Relaxed structures from a DFT study of Cl substituting for Ti at the coincidence interface of C54 TiSi2(001) with N-terminated TiN(111)

They can include metastable forms and reference structures, such as a clean host or a free molecule. Learned potentials proposed many of the starting structures, and made any amorphous part.

A periodic cell (ClN76Si80Ti96), relaxed in r2SCAN with the first 59 atoms held:
253
Lattice="11.873 4.1324 0 2.3153 12.3972 0 0.3063 0.0938 21.0042" pbc="T T T"
Ti 1.578 0.713 17.341
Ti 7.681 5.336 17.333
Ti 9.275 7.725 17.336
Ti 6.421 7.929 17.324
Ti 3.5 8.15 17.324
Ti 5.175 10.5 17.3
Ti 6.746 12.921 17.267
Ti 6.043 2.951 17.36
Ti 3.167 3.127 17.389
Ti 10.599 5.1 17.385
Ti 4.798 5.538 17.368
Ti 1.856 5.755 17.435
Ti 12.162 7.48 17.368
Ti 10.864 10.109 17.398
Ti 7.993 10.312 17.367
Ti 2.295 10.737 17.427
Ti 12.488 12.507 17.434
Ti 9.603 12.75 17.401
Ti 11.27 15.127 17.386
N 4.554 2.164 18.408
N 10.671 6.753 18.432
N 7.794 7.007 18.414
N 2.052 7.411 18.446
N 1.678 2.338 18.463
N 6.182 4.607 18.523
N 6.521 9.55 18.486
N 5.36 12.186 18.52
N 9.073 4.479 18.644
N 9.327 9.389 18.632
N 3.772 9.729 18.599
N 10.901 11.841 18.568
N 8.017 12.063 18.587
N 9.78 14.42 18.577
N 14.333 16.489 18.624
N 12.162 9.112 18.674
N 12.675 14.261 18.685
N 3.288 4.793 19.037
N 4.884 7.175 19.005
Ti 4.228 11.303 19.947
Si 6.691 12.444 19.869
Si 4.202 8.616 19.964
Ti 9.151 11.1 19.983
Si 9.044 5.598 20.117
Ti 6.818 7.095 20.14
Ti 11.35 15.359 20.13
Si 1.913 1.937 20.195
Ti 4.386 2.995 20.168
Si 6.701 4.378 20.225
Si 4.327 5.831 20.167
Ti 11.506 7.205 20.189
Si 9.211 8.439 20.199
Si 6.61 9.917 20.213
Si 9.079 14.273 20.209
Si 11.72 4.642 20.271
Ti 1.909 7.104 20.342
Si 11.635 9.757 20.302
Si 11.436 12.152 20.262
Si 13.279 13.705 20.264
Si 2.072 4.324 20.4
Ti 2.783 9.031 1.195
Ti 7.577 9.029 1.24
Si 7.547 11.786 1.197
Ti 5.229 13.222 1.167
Ti 9.968 4.912 1.282
Ti 5.215 4.961 1.304
Si 5.183 7.682 1.304
Si 9.964 10.402 1.338
Si 5.195 10.54 1.268
Si 2.742 11.744 1.274
Ti 9.926 13.168 1.266
Si 12.336 14.646 1.337
Si 0.551 2.233 1.419
Si 5.264 2.218 1.39
Si 7.54 3.515 1.366
Si 2.874 3.558 1.4
Si 2.915 6.293 1.366
Si 7.671 6.319 1.357
Si 9.934 7.611 1.383
Ti 12.385 9.053 1.467
Si 12.271 11.73 1.502
Si 7.637 10.449 3.333
Si 2.875 2.155 3.442
Si 7.605 7.637 3.437
Si 2.817 7.667 3.438
Ti 5.208 9.085 3.406
Si 2.892 10.438 3.423
Si 5.126 11.831 3.359
Ti 7.556 13.161 3.435
Ti 0.497 0.754 3.454
Si 5.171 3.512 3.495
Si 9.911 3.529 3.486
Ti 2.844 4.928 3.523
Ti 7.59 4.915 3.504
Si 10.02 6.296 3.477
Si 5.259 6.358 3.468
Ti 9.999 9.029 3.482
Si 9.954 11.759 3.478
Ti 12.316 13.216 3.489
Si 9.953 14.582 3.485
Si 12.306 7.622 3.56
Si 12.396 10.472 3.579
Ti 6.431 11.143 5.42
Si 6.463 8.328 5.49
Si 1.83 8.559 5.521
Si 8.753 9.767 5.524
Si 3.964 1.457 5.551
Si 8.807 4.213 5.636
Si 1.541 5.401 5.633
Si 11.136 5.417 5.562
Si 6.317 5.545 5.62
Ti 8.815 6.95 5.644
Si 4.036 9.818 5.61
Si 4.053 12.382 5.605
Si 8.787 12.512 5.587
Si 11.099 13.828 5.648
Ti 13.479 15.214 5.606
Ti 1.618 2.727 5.671
Ti 6.383 2.859 5.696
Si 4.044 4.229 5.668
Ti 4.021 7.022 5.666
Si 11.162 8.461 5.663
Ti 11.161 11.062 5.726
Si 1.706 7.127 7.401
Si 11.129 6.826 7.474
Si 6.398 9.719 7.465
Si 8.456 8.517 7.591
Si 6.502 12.401 7.572
Si 11.142 4.098 7.713
Ti 6.423 6.996 7.701
Ti 8.659 11.047 7.735
Si 4.666 3.03 7.819
Si 8.794 5.495 7.814
Si 3.749 5.667 7.795
Si 4.364 8.462 7.813
Si 10.978 12.565 7.769
Si 8.754 13.741 7.826
Si 13.271 13.898 7.769
Ti 11.044 15.217 7.826
Si 2.477 1.622 7.908
Si 1.687 4.013 7.877
Si 6.655 4.429 7.895
Si 11.442 10.227 8.289
Cl 4.107 11.248 8.802
Si 9.656 9.252 9.509
Si 8.188 6.987 9.551
Si 3.156 9.47 9.583
Ti 1.874 5.817 9.821
Ti 10.515 5.136 9.918
Ti 12.031 7.649 9.921
Si 5.889 8.151 9.871
Si 7.498 10.792 9.885
Ti 12.526 12.566 9.887
Ti 6.106 2.924 10.025
Ti 3.212 3.155 9.965
Ti 4.981 5.552 9.977
Ti 9.672 12.654 9.998
Si 1.63 0.731 10.204
Si 11.323 15.151 10.275
N 6.558 9.552 10.789
N 3.337 4.863 11.034
N 4.584 2.246 11.136
N 1.658 2.392 11.076
N 12.027 4.257 11.06
N 10.694 6.755 11.134
N 5.013 7.252 11.116
N 2.005 7.438 11.082
N 12.325 9.161 11.142
N 8.097 11.92 11.115
N 9.125 4.294 11.197
N 6.226 4.584 11.166
N 7.848 6.995 11.237
N 9.395 9.394 11.226
N 3.602 9.778 11.229
N 11.018 11.83 11.18
N 5.153 12.321 11.214
N 12.545 14.207 11.198
N 9.839 14.397 11.16
Ti 9.243 6.033 12.337
Ti 3.363 6.514 12.259
Ti 10.82 8.423 12.336
Ti 12.348 10.817 12.299
Ti 6.553 11.36 12.34
Ti 3.716 11.463 12.349
Ti 8.215 13.666 12.325
Ti 3.123 1.541 12.378
Ti 7.537 3.687 12.414
Ti 4.671 3.932 12.403
Ti 1.855 4.121 12.352
Ti 12.082 5.863 12.436
Ti 6.342 6.223 12.392
Ti 7.934 8.656 12.38
Ti 4.986 8.872 12.396
Ti 2.088 9.046 12.356
Ti 9.546 11.037 12.386
Ti 12.849 15.824 12.433
Ti 11.095 13.435 12.483
N 1.568 0.768 13.643
N 6.06 2.937 13.624
N 3.176 3.179 13.645
N 10.589 5.107 13.627
N 7.711 5.32 13.637
N 4.787 5.566 13.615
N 1.914 5.777 13.602
N 12.201 7.53 13.618
N 9.3 7.716 13.607
N 6.407 7.933 13.595
N 3.512 8.139 13.596
N 10.904 10.103 13.639
N 8 10.33 13.578
N 5.128 10.543 13.582
N 2.268 10.727 13.646
N 12.503 12.482 13.645
N 9.613 12.718 13.64
N 6.746 12.947 13.616
N 11.282 15.117 13.672
Ti 7.771 6.988 14.846
Ti 4.917 7.197 14.842
Ti 6.518 9.595 14.845
Ti 8.141 11.97 14.833
Ti 5.23 12.19 14.831
Ti 4.563 2.233 14.852
Ti 1.676 2.452 14.896
Ti 11.934 4.155 14.915
Ti 9.086 4.383 14.874
Ti 6.183 4.597 14.92
Ti 3.305 4.833 14.889
Ti 10.673 6.775 14.871
Ti 2.033 7.409 14.912
Ti 12.285 9.168 14.88
Ti 9.399 9.395 14.865
Ti 3.641 9.829 14.852
Ti 11.024 11.777 14.932
Ti 12.657 14.161 14.913
Ti 9.766 14.388 14.897
N 3.059 1.491 16.079
N 7.579 3.653 16.124
N 4.667 3.884 16.128
N 1.799 4.108 16.14
N 12.067 5.822 16.115
N 9.185 6.047 16.121
N 6.272 6.255 16.114
N 3.403 6.471 16.146
N 10.786 8.461 16.114
N 7.891 8.656 16.081
N 5.022 8.849 16.072
N 2.138 9.076 16.147
N 9.499 11.06 16.145
N 6.64 11.253 16.051
N 3.768 11.46 16.128
N 8.259 13.673 16.086
N 12.398 10.83 16.166
N 11.133 13.451 16.157
N 12.773 15.821 16.156

A periodic cell (ClN76Si80Ti96), relaxed in r2SCAN with the first 59 atoms held:
253
Lattice="11.873 4.1324 0 2.3153 12.3972 0 0.3063 0.0938 21.0042" pbc="T T T"
Ti 1.578 0.713 17.341
Ti 7.681 5.336 17.333
Ti 9.275 7.725 17.336
Ti 6.421 7.929 17.324
Ti 3.5 8.15 17.324
Ti 5.175 10.5 17.3
Ti 6.746 12.921 17.267
Ti 6.043 2.951 17.36
Ti 3.167 3.127 17.389
Ti 10.599 5.1 17.385
Ti 4.798 5.538 17.368
Ti 1.856 5.755 17.435
Ti 12.162 7.48 17.368
Ti 10.864 10.109 17.398
Ti 7.993 10.312 17.367
Ti 2.295 10.737 17.427
Ti 12.488 12.507 17.434
Ti 9.603 12.75 17.401
Ti 11.27 15.127 17.386
N 4.554 2.164 18.408
N 10.671 6.753 18.432
N 7.794 7.007 18.414
N 2.052 7.411 18.446
N 1.678 2.338 18.463
N 6.182 4.607 18.523
N 6.521 9.55 18.486
N 5.36 12.186 18.52
N 9.073 4.479 18.644
N 9.327 9.389 18.632
N 3.772 9.729 18.599
N 10.901 11.841 18.568
N 8.017 12.063 18.587
N 9.78 14.42 18.577
N 14.333 16.489 18.624
N 12.162 9.112 18.674
N 12.675 14.261 18.685
N 3.288 4.793 19.037
N 4.884 7.175 19.005
Ti 4.228 11.303 19.947
Si 6.691 12.444 19.869
Si 4.202 8.616 19.964
Ti 9.151 11.1 19.983
Si 9.044 5.598 20.117
Ti 6.818 7.095 20.14
Ti 11.35 15.359 20.13
Si 1.913 1.937 20.195
Ti 4.386 2.995 20.168
Si 6.701 4.378 20.225
Si 4.327 5.831 20.167
Ti 11.506 7.205 20.189
Si 9.211 8.439 20.199
Si 6.61 9.917 20.213
Si 9.079 14.273 20.209
Si 11.72 4.642 20.271
Ti 1.909 7.104 20.342
Si 11.635 9.757 20.302
Si 11.436 12.152 20.262
Si 13.279 13.705 20.264
Si 2.072 4.324 20.4
Ti 2.803 9.076 1.187
Si 7.574 11.813 1.184
Ti 5.258 13.262 1.162
Ti 5.246 5.02 1.289
Ti 9.995 4.969 1.277
Si 5.207 7.733 1.294
Ti 7.603 9.08 1.251
Si 9.989 10.443 1.331
Si 5.214 10.571 1.254
Si 2.77 11.782 1.26
Ti 9.959 13.215 1.255
Si 12.361 14.696 1.322
Si 0.562 2.299 1.397
Si 5.286 2.276 1.363
Si 2.908 3.613 1.391
Si 7.572 3.578 1.356
Si 2.942 6.342 1.353
Si 7.701 6.385 1.368
Si 9.954 7.678 1.379
Ti 12.417 9.102 1.456
Si 12.292 11.772 1.497
Si 5.212 11.88 3.337
Ti 0.499 0.828 3.399
Si 2.874 2.203 3.401
Si 5.208 3.602 3.439
Si 2.842 7.718 3.419
Ti 5.253 9.139 3.395
Si 2.911 10.489 3.39
Si 7.673 10.51 3.367
Ti 7.601 13.207 3.369
Si 9.939 3.593 3.469
Ti 2.881 4.991 3.509
Ti 7.612 4.975 3.506
Si 5.296 6.433 3.455
Si 10.028 6.375 3.463
Si 7.604 7.71 3.471
Si 12.346 7.687 3.549
Ti 10.033 9.093 3.489
Si 10.004 11.816 3.465
Ti 12.342 13.271 3.469
Si 9.996 14.633 3.453
Si 12.443 10.514 3.566
Si 4.206 1.8 5.375
Si 4.005 12.447 5.384
Si 11.141 5.518 5.525
Si 1.852 8.623 5.495
Si 4.061 9.83 5.524
Ti 6.447 11.285 5.478
Si 8.773 12.528 5.534
Ti 6.45 3.013 5.62
Si 8.864 4.32 5.623
Si 4.136 4.39 5.634
Si 1.619 5.494 5.641
Si 6.349 5.675 5.642
Ti 4.077 7.167 5.634
Si 6.503 8.541 5.558
Si 11.258 8.529 5.636
Si 8.838 9.857 5.557
Si 11.149 13.916 5.619
Ti 13.549 15.3 5.588
Ti 1.693 2.834 5.666
Ti 8.859 7.041 5.663
Ti 11.252 11.143 5.713
Si 5.458 13.243 7.098
Si 1.7 7.251 7.41
Si 10.98 6.97 7.473
Si 9.098 13.833 7.479
Si 8.446 8.602 7.596
Si 6.457 10.01 7.627
Ti 4.014 11.278 7.649
Si 11.185 4.161 7.701
Ti 6.402 7.142 7.722
Si 8.782 5.587 7.833
Si 3.823 6.066 7.84
Ti 8.864 11.095 7.827
Si 11.101 12.668 7.779
Ti 11.122 15.338 7.803
Si 4.405 3.603 7.922
Si 1.88 4.073 7.905
Si 6.655 4.507 7.914
Si 4.436 8.731 7.859
Si 13.447 14.04 7.883
Si 1.234 1.556 8.251
Si 11.489 10.376 8.348
Cl 7.714 13.012 8.906
Si 9.888 8.977 9.442
Si 8.097 7.012 9.564
Si 3.283 9.769 9.568
Ti 1.871 5.817 9.854
Ti 12.1 7.564 9.906
Si 5.78 8.184 9.901
Ti 6.084 2.92 10.023
Ti 3.146 3.081 10.034
Ti 10.487 5.11 9.957
Ti 4.96 5.492 9.957
Si 3.869 12.233 10.015
Ti 12.434 12.493 10.024
Si 7.959 10.423 10.248
Si 11.239 15.127 10.289
N 6.549 9.493 10.912
N 3.325 4.826 11.043
N 4.568 2.213 11.145
N 11.992 4.169 11.067
N 10.697 6.727 11.123
N 4.983 7.221 11.131
N 1.975 7.439 11.084
N 9.296 9.429 11.084
N 1.666 2.473 11.212
N 9.102 4.285 11.2
N 6.211 4.551 11.172
N 12.324 9.149 11.158
N 5.133 12.188 11.203
N 12.511 14.185 11.191
N 9.807 14.433 11.191
N 7.844 6.965 11.258
N 3.584 9.786 11.272
N 8.081 11.822 11.284
N 11.041 11.806 11.259
Ti 3.074 1.483 12.33
Ti 9.249 6.018 12.344
Ti 3.355 6.504 12.273
Ti 10.817 8.409 12.326
Ti 8.215 13.587 12.299
Ti 7.533 3.702 12.436
Ti 4.664 3.894 12.419
Ti 1.847 4.125 12.376
Ti 12.121 5.851 12.364
Ti 6.319 6.189 12.38
Ti 7.901 8.606 12.436
Ti 4.977 8.864 12.413
Ti 2.083 9.038 12.362
Ti 12.374 10.771 12.355
Ti 9.6 11.067 12.37
Ti 6.509 11.285 12.35
Ti 11.064 13.413 12.446
Ti 3.691 11.458 12.473
Ti 12.806 15.779 12.453
N 1.558 0.759 13.649
N 6.051 2.911 13.613
N 3.168 3.147 13.639
N 10.591 5.091 13.622
N 4.782 5.545 13.621
N 1.917 5.77 13.635
N 12.181 7.515 13.611
N 9.304 7.697 13.612
N 6.396 7.908 13.613
N 3.499 8.121 13.614
N 10.891 10.081 13.639
N 8.001 10.29 13.607
N 5.116 10.505 13.631
N 9.605 12.7 13.642
N 6.738 12.924 13.595
N 7.707 5.32 13.653
N 2.241 10.709 13.679
N 12.497 12.476 13.659
N 11.266 15.1 13.676
Ti 7.775 6.966 14.849
Ti 4.916 7.179 14.847
Ti 8.134 11.945 14.824
Ti 5.241 12.177 14.835
Ti 4.558 2.215 14.856
Ti 1.671 2.429 14.882
Ti 11.918 4.15 14.925
Ti 9.072 4.367 14.886
Ti 6.177 4.581 14.926
Ti 3.297 4.826 14.896
Ti 10.663 6.764 14.87
Ti 2.026 7.395 14.932
Ti 12.281 9.167 14.88
Ti 9.401 9.377 14.879
Ti 6.506 9.581 14.874
Ti 3.627 9.807 14.87
Ti 11.015 11.763 14.929
Ti 12.646 14.155 14.921
Ti 9.756 14.379 14.881
N 3.053 1.486 16.079
N 7.57 3.642 16.126
N 4.662 3.877 16.128
N 1.796 4.095 16.139
N 12.064 5.819 16.116
N 9.187 6.04 16.124
N 6.271 6.247 16.118
N 10.788 8.451 16.117
N 7.89 8.647 16.083
N 5.016 8.836 16.082
N 9.497 11.053 16.148
N 6.64 11.248 16.057
N 3.765 11.457 16.13
N 8.256 13.662 16.082
N 3.401 6.465 16.151
N 2.128 9.073 16.158
N 12.392 10.825 16.172
N 11.125 13.444 16.157
N 12.768 15.816 16.16

A periodic cell (N76Si80Ti97), relaxed in r2SCAN with the first 59 atoms held:
253
Lattice="11.873 4.1324 0 2.3153 12.3972 0 0.3063 0.0938 21.0042" pbc="T T T"
Ti 1.578 0.713 17.341
Ti 7.681 5.336 17.333
Ti 9.275 7.725 17.336
Ti 6.421 7.929 17.324
Ti 3.5 8.15 17.324
Ti 5.175 10.5 17.3
Ti 6.746 12.921 17.267
Ti 6.043 2.951 17.36
Ti 3.167 3.127 17.389
Ti 10.599 5.1 17.385
Ti 4.798 5.538 17.368
Ti 1.856 5.755 17.435
Ti 12.162 7.48 17.368
Ti 10.864 10.109 17.398
Ti 7.993 10.312 17.367
Ti 2.295 10.737 17.427
Ti 12.488 12.507 17.434
Ti 9.603 12.75 17.401
Ti 11.27 15.127 17.386
N 4.554 2.164 18.408
N 10.671 6.753 18.432
N 7.794 7.007 18.414
N 2.052 7.411 18.446
N 1.678 2.338 18.463
N 6.182 4.607 18.523
N 6.521 9.55 18.486
N 5.36 12.186 18.52
N 9.073 4.479 18.644
N 9.327 9.389 18.632
N 3.772 9.729 18.599
N 10.901 11.841 18.568
N 8.017 12.063 18.587
N 9.78 14.42 18.577
N 14.333 16.489 18.624
N 12.162 9.112 18.674
N 12.675 14.261 18.685
N 3.288 4.793 19.037
N 4.884 7.175 19.005
Ti 4.228 11.303 19.947
Si 6.691 12.444 19.869
Si 4.202 8.616 19.964
Ti 9.151 11.1 19.983
Si 9.044 5.598 20.117
Ti 6.818 7.095 20.14
Ti 11.35 15.359 20.13
Si 1.913 1.937 20.195
Ti 4.386 2.995 20.168
Si 6.701 4.378 20.225
Si 4.327 5.831 20.167
Ti 11.506 7.205 20.189
Si 9.211 8.439 20.199
Si 6.61 9.917 20.213
Si 9.079 14.273 20.209
Si 11.72 4.642 20.271
Ti 1.909 7.104 20.342
Si 11.635 9.757 20.302
Si 11.436 12.152 20.262
Si 13.279 13.705 20.264
Si 2.072 4.324 20.4
Ti 7.587 9.047 1.241
Ti 2.791 9.052 1.199
Si 7.558 11.808 1.2
Ti 5.242 13.246 1.161
Ti 9.978 4.936 1.287
Ti 5.229 4.982 1.307
Si 5.191 7.699 1.303
Si 9.975 10.426 1.342
Si 5.202 10.556 1.257
Si 2.755 11.765 1.268
Ti 9.938 13.191 1.273
Si 12.341 14.666 1.339
Si 5.276 2.249 1.399
Si 0.555 2.262 1.41
Si 7.549 3.539 1.374
Si 2.887 3.585 1.397
Si 2.926 6.318 1.364
Si 7.683 6.347 1.37
Si 9.94 7.639 1.387
Ti 12.396 9.078 1.462
Si 12.281 11.754 1.504
Si 7.682 10.474 3.326
Si 5.146 11.861 3.328
Ti 0.492 0.794 3.434
Si 2.893 2.198 3.424
Si 2.817 7.69 3.44
Ti 5.233 9.111 3.393
Si 2.878 10.473 3.41
Ti 7.571 13.188 3.44
Si 5.181 3.551 3.513
Si 9.916 3.552 3.49
Ti 7.599 4.943 3.518
Ti 2.857 4.958 3.521
Si 10.016 6.332 3.485
Si 5.274 6.385 3.475
Si 7.602 7.668 3.463
Ti 10.012 9.055 3.496
Si 9.966 11.787 3.494
Ti 12.316 13.24 3.491
Si 9.957 14.611 3.502
Si 12.313 7.656 3.556
Si 12.402 10.491 3.576
Ti 6.433 11.163 5.379
Si 6.466 8.434 5.534
Si 1.823 8.592 5.527
Si 4.024 9.796 5.524
Si 4.077 12.524 5.495
Si 3.983 1.493 5.552
Si 8.824 4.244 5.643
Si 1.562 5.447 5.632
Si 11.134 5.465 5.564
Si 6.332 5.584 5.641
Si 8.796 9.806 5.559
Si 8.809 12.555 5.624
Ti 13.522 15.263 5.62
Ti 1.654 2.801 5.66
Ti 6.367 2.87 5.736
Si 4.036 4.324 5.688
Ti 8.824 6.992 5.673
Ti 4.038 7.089 5.654
Si 11.204 8.491 5.666
Ti 11.199 11.114 5.737
Si 11.098 13.861 5.663
Si 1.751 7.188 7.41
Si 11.091 6.863 7.497
Si 6.485 12.356 7.472
Si 8.407 8.553 7.631
Si 6.389 9.895 7.557
Ti 4.062 11.242 7.643
Si 11.249 4.155 7.749
Ti 6.367 7.048 7.717
Si 4.593 2.956 7.766
Si 8.747 5.529 7.834
Si 3.795 5.828 7.807
Ti 8.737 11.066 7.795
Si 10.949 12.662 7.812
Ti 11.096 15.284 7.821
Si 1.829 3.983 7.886
Si 6.595 4.443 7.902
Si 4.383 8.64 7.862
Si 13.429 14.012 7.893
Si 2.295 1.475 8.04
Si 8.811 13.703 7.956
Si 11.485 10.411 8.344
Si 9.889 8.988 9.422
Si 8.072 6.967 9.563
Si 3.303 9.787 9.553
Ti 1.895 5.806 9.836
Ti 10.454 5.113 9.95
Ti 12.106 7.584 9.936
Si 5.767 8.188 9.877
Si 3.814 12.292 9.897
Ti 6.73 12.924 9.863
Ti 6.173 2.932 10.032
Ti 3.154 3.111 9.954
Ti 4.986 5.535 9.995
Ti 12.437 12.491 10.013
Si 7.966 10.42 10.188
Si 11.267 15.13 10.293
N 6.562 9.491 10.873
N 12.006 4.203 11.022
N 3.347 4.856 11.037
N 4.593 2.171 11.064
N 10.694 6.738 11.117
N 4.989 7.225 11.129
N 1.982 7.439 11.073
N 12.322 9.157 11.133
N 9.284 9.459 11.059
N 5.17 12.229 11.079
N 1.669 2.489 11.159
N 9.11 4.292 11.205
N 6.23 4.575 11.183
N 11.037 11.821 11.24
N 8.037 11.903 11.154
N 12.534 14.194 11.188
N 9.841 14.447 11.219
N 7.847 6.972 11.262
N 3.599 9.793 11.254
Ti 3.064 1.519 12.328
Ti 12.128 5.869 12.343
Ti 9.26 6.035 12.345
Ti 3.353 6.516 12.271
Ti 10.813 8.421 12.321
Ti 2.093 9.049 12.346
Ti 12.367 10.78 12.343
Ti 9.588 11.099 12.344
Ti 8.243 13.618 12.31
Ti 7.548 3.721 12.448
Ti 4.666 3.851 12.362
Ti 1.863 4.141 12.353
Ti 6.326 6.2 12.402
Ti 7.901 8.623 12.414
Ti 4.99 8.858 12.403
Ti 6.524 11.26 12.373
Ti 3.739 11.486 12.412
Ti 11.081 13.425 12.448
Ti 12.833 15.795 12.442
N 1.57 0.768 13.628
N 6.058 2.92 13.617
N 3.169 3.158 13.633
N 10.604 5.103 13.614
N 4.783 5.533 13.608
N 1.916 5.775 13.624
N 12.184 7.527 13.595
N 9.305 7.711 13.607
N 6.4 7.916 13.613
N 3.507 8.129 13.608
N 10.882 10.103 13.617
N 7.999 10.317 13.576
N 5.113 10.517 13.623
N 9.614 12.711 13.642
N 6.741 12.934 13.585
N 7.715 5.328 13.661
N 2.268 10.724 13.654
N 12.509 12.484 13.65
N 11.286 15.11 13.676
Ti 7.776 6.975 14.843
Ti 8.135 11.955 14.82
Ti 5.244 12.191 14.834
Ti 4.559 2.224 14.854
Ti 1.668 2.434 14.873
Ti 11.93 4.157 14.912
Ti 9.081 4.375 14.883
Ti 6.178 4.586 14.932
Ti 3.297 4.829 14.888
Ti 10.667 6.773 14.87
Ti 4.918 7.192 14.856
Ti 2.033 7.398 14.922
Ti 12.279 9.175 14.871
Ti 9.396 9.396 14.858
Ti 6.51 9.59 14.858
Ti 3.639 9.819 14.851
Ti 11.019 11.773 14.925
Ti 12.657 14.161 14.921
Ti 9.768 14.384 14.882
N 3.054 1.491 16.076
N 7.574 3.645 16.125
N 4.661 3.88 16.128
N 1.793 4.1 16.131
N 12.065 5.822 16.112
N 9.188 6.046 16.123
N 6.272 6.251 16.116
N 3.403 6.466 16.147
N 10.784 8.46 16.11
N 7.891 8.654 16.08
N 5.019 8.843 16.078
N 9.498 11.058 16.144
N 6.642 11.253 16.051
N 3.768 11.46 16.125
N 8.257 13.666 16.08
N 2.137 9.075 16.15
N 12.394 10.829 16.167
N 11.133 13.449 16.155
N 12.775 15.821 16.155
